First-principles data

Q: What does PBE0-D3(BJ)//ωB97X-D3(BJ) give for the gas-phase reaction e + SiCl3(OCH2CF3) → SiCl2(OCH2CF3)⁺ + Cl + 2e with rearrangement of the fragment ion (remark: not checked against measurements)?
A: The thermodynamic threshold (T = 0 K) is 11.45 eV.

Q: What does harmonic transition-state theory on r2SCAN+rVV10//rev-vdW-DF2 give for the reaction Al(hfac)(CH3)* → Al(CH3)* + hfac* on Al-terminated θ-CuAl2(001) (hfac: hexafluoroacetylacetonate) (remark: the same calculation in rev-vdW-DF2 missed its lab check on barriers; the surface itself rearranges; the saddle has no imaginary mode on a rigid slab; the barrier may be too low, as DFT didn't follow the whole path)?
A: The log10(k_rev/s⁻¹) at 300 °C, per site at unit coverages is 3.6.